{"compound": "AuSiP", "space_group": "R-3m", "method": "HSE06", "magnetic moment [μB/atom]": 0.00}
{"compound": "ScOBr", "space_group": "Pmmn", "method": "r2SCAN+D4", "magnetic moment [μB/atom]": 0.00}
{"compound": "Cd2P2Se6", "space_group": "R-3", "method": "r2SCAN+rVV10", "magnetic moment [μB/atom]": 0.00}
{"compound": "BiInF6 (bismuth indium fluoride)", "space_group": "R-3", "method": "r2SCAN+rVV10", "magnetic moment [μB/atom]": 0.00}